{"compound": "Sr6In2Ga", "space_group": "Fmmm", "method": "r2SCAN", "unscreened Drude plasma frequency ħω_p [eV]": 3.76, "minimum unscreened ħω_p over polarizations [eV]": 3.65, "lowest-energy plasmon [eV]": 9.43, "−ε1/ε2 at 633 nm": 1.2, "opaque-surface solar absorptance α_sol [%]": 36, "T_lum (film thickness 10 nm) [%]": 56}
{"compound": "Ca6Ge2ON", "space_group": "Fm-3m", "method": "r2SCAN", "unscreened Drude plasma frequency ħω_p [eV]": 2.74, "lowest-energy plasmon [eV]": 10.45, "opaque-surface solar absorptance α_sol [%]": 71, "T_lum (film thickness 10 nm) [%]": 65, "mean ε2 over 800–2500 nm (interband only, no Drude term)": 2.9}
{"compound": "Nb2PdPt9", "space_group": "P4/mmm", "method": "r2SCAN", "unscreened Drude plasma frequency ħω_p [eV]": 3.54, "minimum unscreened ħω_p over polarizations [eV]": 2.45, "−ε1/ε2 at 633 nm": 0.08, "opaque-surface solar absorptance α_sol [%]": 35, "T_lum (film thickness 10 nm) [%]": 12, "width of the hyperbolic frequency range [eV]": 0.00}
{"compound": "CoPtSe4", "space_group": "C2/m", "method": "r2SCAN+rVV10", "unscreened Drude plasma frequency ħω_p [eV]": 3.56, "minimum unscreened ħω_p over polarizations [eV]": 2.70, "lowest-energy plasmon [eV]": 21.59, "opaque-surface solar absorptance α_sol [%]": 48, "T_lum (film thickness 10 nm) [%]": 22, "width of the hyperbolic frequency range [eV]": 0.00}
{"compound": "Ca5Pd2Ga", "space_group": "I4/mcm", "method": "r2SCAN", "unscreened Drude plasma frequency ħω_p [eV]": 2.21, "minimum unscreened ħω_p over polarizations [eV]": 2.03, "lowest-energy plasmon [eV]": 9.67, "−ε1/ε2 at 633 nm": 0.70, "opaque-surface solar absorptance α_sol [%]": 38, "T_lum (film thickness 10 nm) [%]": 38}
{"compound": "MgPt", "space_group": "P4/mmm", "method": "r2SCAN", "unscreened Drude plasma frequency ħω_p [eV]": 7.30, "minimum unscreened ħω_p over polarizations [eV]": 6.83, "lowest-energy plasmon [eV]": 15.78, "−ε1/ε2 at 633 nm": 0.53, "opaque-surface solar absorptance α_sol [%]": 31, "T_lum (film thickness 10 nm) [%]": 26}
{"compound": "SrMg9Ir2", "space_group": "I41/amd", "method": "r2SCAN", "unscreened Drude plasma frequency ħω_p [eV]": 3.02, "minimum unscreened ħω_p over polarizations [eV]": 2.88, "lowest-energy plasmon [eV]": 10.99, "−ε1/ε2 at 633 nm": 0.54, "opaque-surface solar absorptance α_sol [%]": 31, "T_lum (film thickness 10 nm) [%]": 26}
{"compound": "YGeSi", "space_group": "Cmcm", "method": "r2SCAN", "unscreened Drude plasma frequency ħω_p [eV]": 5.31, "minimum unscreened ħω_p over polarizations [eV]": 2.67, "lowest-energy plasmon [eV]": 15.53, "−ε1/ε2 at 633 nm": 0.20, "opaque-surface solar absorptance α_sol [%]": 41, "T_lum (film thickness 10 nm) [%]": 32}
{"compound": "LaScSi3", "space_group": "Cmcm", "method": "r2SCAN", "unscreened Drude plasma frequency ħω_p [eV]": 3.22, "minimum unscreened ħω_p over polarizations [eV]": 2.53, "lowest-energy plasmon [eV]": 14.80, "−ε1/ε2 at 633 nm": 0.17, "opaque-surface solar absorptance α_sol [%]": 43, "T_lum (film thickness 10 nm) [%]": 29}
{"compound": "HfRhAl", "space_group": "Pnma", "method": "r2SCAN", "unscreened Drude plasma frequency ħω_p [eV]": 2.66, "minimum unscreened ħω_p over polarizations [eV]": 2.42, "lowest-energy plasmon [eV]": 18.82, "opaque-surface solar absorptance α_sol [%]": 46, "T_lum (film thickness 10 nm) [%]": 24, "width of the hyperbolic frequency range [eV]": 0.00}
{"compound": "Sc3Pd4P4", "space_group": "Immm", "method": "r2SCAN", "unscreened Drude plasma frequency ħω_p [eV]": 2.74, "minimum unscreened ħω_p over polarizations [eV]": 1.46, "lowest-energy plasmon [eV]": 17.56, "opaque-surface solar absorptance α_sol [%]": 52, "T_lum (film thickness 10 nm) [%]": 26, "width of the hyperbolic frequency range [eV]": 0.18}
{"compound": "Mg2Ni3In", "space_group": "P63/mmc", "method": "r2SCAN", "unscreened Drude plasma frequency ħω_p [eV]": 4.54, "minimum unscreened ħω_p over polarizations [eV]": 3.64, "lowest-energy plasmon [eV]": 13.38, "−ε1/ε2 at 633 nm": 0.66, "opaque-surface solar absorptance α_sol [%]": 37, "T_lum (film thickness 10 nm) [%]": 34}
{"compound": "ScHf2Ir3", "space_group": "P4/mmm", "method": "r2SCAN", "unscreened Drude plasma frequency ħω_p [eV]": 5.03, "minimum unscreened ħω_p over polarizations [eV]": 3.62, "lowest-energy plasmon [eV]": 13.84, "−ε1/ε2 at 633 nm": 0.03, "opaque-surface solar absorptance α_sol [%]": 42, "T_lum (film thickness 10 nm) [%]": 27}
{"compound": "Ca2InSnN", "space_group": "P4/mmm", "method": "r2SCAN", "unscreened Drude plasma frequency ħω_p [eV]": 3.79, "minimum unscreened ħω_p over polarizations [eV]": 3.61, "lowest-energy plasmon [eV]": 11.44, "−ε1/ε2 at 633 nm": 0.03, "opaque-surface solar absorptance α_sol [%]": 48, "T_lum (film thickness 10 nm) [%]": 24}
{"compound": "Mg3NiPt2In3", "space_group": "P-62m", "method": "r2SCAN", "unscreened Drude plasma frequency ħω_p [eV]": 5.33, "minimum unscreened ħω_p over polarizations [eV]": 4.90, "lowest-energy plasmon [eV]": 12.83, "−ε1/ε2 at 633 nm": 0.77, "opaque-surface solar absorptance α_sol [%]": 29, "T_lum (film thickness 10 nm) [%]": 27}
{"compound": "IrPdIn2", "space_group": "P4/mmm", "method": "r2SCAN", "unscreened Drude plasma frequency ħω_p [eV]": 6.57, "minimum unscreened ħω_p over polarizations [eV]": 5.03, "lowest-energy plasmon [eV]": 12.13, "−ε1/ε2 at 633 nm": 0.12, "opaque-surface solar absorptance α_sol [%]": 40, "T_lum (film thickness 10 nm) [%]": 42}